Simulation summary

Formula	Symmetry	Case	Theory	Surface energy σ [J/m2]
L12 Pd3Ti(211) slab	-	-	r2SCAN	2.0
W8Cu4Bi3LuO32(1-10) slab	P-1, #2	-	r2SCAN	0.6
BiOS(102) slab	I4/mmm, #139	-	r2SCAN+rVV10	0.7
Sr2Fe2Ge2N	C2/m	(001) surface	r2SCAN	0.6